HISS run on V_O near the GeO2/Ge(001) interface, 0.6 Å into the amorphous GeO2 from interface 1, total charge 0, reaction: Ge-Ge + HF → Ge-F + H-Ge (remark: one path at one site in one model; the bonds that change differ from those named; may include a change elsewhere in the stack; the products have a lower arrangement; not checked against measurements) finished: formation energy of the final state from the neutral site and gas-phase HF = -1.04 eV